Calculated properties

- rhombohedral ordered Cd₀.₇₅Hg₀.₂₅S (space group #160), +3% biaxial strain in the (11-20) plane: Stillinger-Weber (force field) energy relative to the unstrained cell 17.44 meV/atom, mean in-plane stress, positive in tension 3.628 GPa